* CoSi/Cd2SeTe(001) metal-semiconductor junction: r2SCAN areal energy density of the interface 1.90 J m-2
* Ca0.5Pb0.5ZrO3–Sr0.5Ca0.5SnO3 heterointerface on a (001) Sr0.5Ca0.5SnO3 substrate: a dielectric-dependent hybrid with spin–orbit coupling VBO (Ca0.5Pb0.5ZrO3 relative to Sr0.5Ca0.5SnO3) 1.771 eV, calculated band gap Eg of Ca0.5Pb0.5ZrO3 4.303 eV, calculated band gap Eg of Sr0.5Ca0.5SnO3 4.622 eV
* Ti4P3/O-terminated diamond(100) metal-semiconductor junction: r2SCAN with HSE06 band edges (remark: this method failed its lab check) n-type barrier height 3.01 eV, p-type barrier height 2.29 eV
* amorphous B0.7Al0.3O1.5 on 4H-SiC: r2SCAN with hybrid band edges (remark: a learned potential made the glass; this method failed a lab check: barrier for electrons) conduction band discontinuity (B0.7Al0.3O1.5 relative to 4H-SiC) 2.693 eV
* a-Al2O3/crystalline TiZrN2 interface, with 2 O/nm² at the interface: r2SCAN with HSE06 band edges (remark: a learned potential made the glass; doubtful) p-type barrier height 4.194 eV
* a-Al2O3/crystalline MoRu interface, with 4.5 O/nm² at the interface: r2SCAN (remark: a learned potential made the glass) Φm,vac (separated metal slab) 5.123 eV, work of separation W_sep without relaxation 1.705 J m-2
* monolayer WSSe (Se side down) on an Os(10-10) electrode: r2SCAN+rVV10 with HSE06 band edges (remark: this method failed a lab check: a barrier's change between two contacts, against spectra) n-type barrier height 1.023 eV, p-type barrier height 0.907 eV
* I-42d MgSiAs2(001) grown on P-4m2 InGaP2(001) [zincblende (100)], lattice match 3: HSE06 (remark: not checked against measurements) VBO (MgSiAs2 relative to InGaP2) 0.14 eV, CBO (MgSiAs2 relative to InGaP2) 0.09 eV